| compound | space group | functional | remark | energy of mixing from Li4PtO4 and Na4PtO4 in the I4/m structure [meV/atom] |
|---|---|---|---|---|
| Na2Li2PtO4 | Cm | DFT-r2SCAN | doubtful: the cell and its end members may not have kept one structure | 46.20 |